DFT results

monoclinic Cu<sub>2</sub>HgGeSe<sub>3</sub>Te in Cm by PBEsol => E<sub>form</sub> -0.2 eV per atom
monoclinic Be<sub>2</sub>Zn<sub>2</sub>Te<sub>3</sub>S in Pm by PBEsol => computed energy band gap 0.9 eV
Mg2Zn3Te5 in I-4m2, +1.5% uniaxial strain along [110], other dimensions held by PBEsol => total energy per atom referenced to zero strain 1.207 meV per atom, σ<sub>uniaxial</sub> (tensile > 0) 0.855 GPa
triclinic TaTiMo<sub>10</sub> in P-1 by EAM (force field) => bulk modulus K 236 GPa